First-principles data

With PET-OMat-S+D3(BJ) (machine-learned potential), we obtain for Al6As5Sb (P3m1, trigonal) ((0001) plane strained biaxially by +1.5%) a volume of 24.3 Å3/atom.